Formula	Space group	Case	Functional	Remark	Result
HfTi3Mo2Pt2	I4mm	-	PBEsol	-	average DOS within approximately ±0.2 eV of the Fermi level 0.658 states/eV per atom
trigonal HfSiCSn	P3m1	-	SCAN+rVV10	-	average DOS within approximately ±0.2 eV of the Fermi level 0.538 states/eV per atom; average Fermi velocity 2.905 10⁵ m/s
hexagonal Nb5In	P-62m	-	HSE06	-	average DOS within approximately ±0.2 eV of the Fermi level 1.011 states/eV per atom
Hf2Cr3Pt	R-3m	-	mBEEF	-	average DOS within approximately ±0.2 eV of the Fermi level 1.095 states/eV per atom
monoclinic Mg2La2Ag2Si3Ge	C2	-	vdW-DF2	-	average DOS within approximately ±0.2 eV of the Fermi level 0.531 states/eV per atom
tetragonal Al3W2V	P4/mmm	lattice fixed to that of Ta3W2V	LDA	-	average DOS within approximately ±0.2 eV of the Fermi level 1.208 states/eV per atom; DOS spin polarization near EF 18.91 %; maximum local spin moment 0.879 Bohr magnetons
orthorhombic Hf2TaTiN2	Amm2	-	OFR2	-	average DOS within approximately ±0.2 eV of the Fermi level 0.403 states/eV per atom
cubic TiCu2Al	Fm-3m	-	r2SCAN	-	average DOS within approximately ±0.2 eV of the Fermi level 0.397 states/eV per atom; average Fermi velocity 5.333 10⁵ m/s; free-carrier plasma energy averaged over all directions 4.860 eV; (ρλ)_avg over directions 11.46 10⁻¹⁶ Ω m²
rhombohedral IrPt3Rh4	R-3m	-	HSE06	-	average DOS within approximately ±0.2 eV of the Fermi level 1.141 states/eV per atom
hcp In	P6_3/mmc	-	vdW-DF-C09	-	average DOS within approximately ±0.2 eV of the Fermi level 0.472 states/eV per atom; average Fermi velocity 13.12 10⁵ m/s
ZrHfS3Te	P3m1	-1% biaxial strain in the (0001) plane	OFR2	-	average DOS within approximately ±0.2 eV of the Fermi level 0.248 states/eV per atom
tetragonal CaAu2Ge2	I4/mmm	-	HISS	-	average DOS within approximately ±0.2 eV of the Fermi level 0.245 states/eV per atom
hexagonal Mo2BSn	P6_3/mmc	-	r²SCAN+SOC	-	average DOS within approximately ±0.2 eV of the Fermi level 0.604 states/eV per atom
hexagonal ScTaN2	P6_3/mmc	-	r²SCAN+SOC	-	average DOS within approximately ±0.2 eV of the Fermi level 0.018 states/eV per atom
tetragonal TaAg2Ga3	P4mm	lattice fixed to that of TaAg2Al3	WC	doubtful	average DOS within approximately ±0.2 eV of the Fermi level 0.443 states/eV per atom
tetragonal CuNi4AlP	P4/mmm	lattice fixed to that of PdNi4AlP	HSE06	-	average DOS within approximately ±0.2 eV of the Fermi level 0.311 states/eV per atom